At the r2SCAN+rVV10 level, SrSnGe (space group P-3m1) shows a mass density of 5.37 g/cm3, a signed distance to the hull of all other phases (positive above) of 10 meV atom⁻¹, a cohesive energy of 3.76 eV per atom and an electronic DOS g(EF) of 0.08 per eV per atom.